Simulation summary

We ran scalar-relativistic r2SCAN on a pair of neutral He and O atoms in vacuum (lowest electronic state found, positive if the O end is positive) and found that its dipole moment (1.2 Å apart) is -1.46 D, its dipole moment (1.3 Å apart) is -0.66 D, its dipole moment (1.4 Å apart) is -0.53 D, its dipole moment (1.5 Å apart) is -0.42 D, its dipole moment (1.6 Å apart) is -0.32 D and its dipole moment (1.8 Å apart) is -0.18 D.

When gaseous [RhCl(CO)2]2 is calculated with PBE0-D3(BJ), the dipole moment is 0.00 D, the HOMO energy is -7.52 eV, the theoretical HOMO-LUMO gap is 5.08 eV, the zero-point energy is 100.3 kJ/mol, the standard entropy at 298 K is 508 J/(mol K) and the harmonic wavenumber of the strongest infrared band is 2131 cm-1.

When gaseous Rh(CO)4 is calculated with PBE0-D3(BJ), the dipole moment is 0.00 D, the HOMO energy is -5.67 eV, the theoretical HOMO-LUMO gap is 2.13 eV, the zero-point energy is 82.8 kJ/mol, the standard entropy at 298 K is 416 J/(mol K) and the harmonic wavenumber of the strongest infrared band is 2108 cm-1.

When gaseous W(N(SiH3)2)F5 is calculated with ωB97X-D3(BJ), the dipole moment is 4.18 D.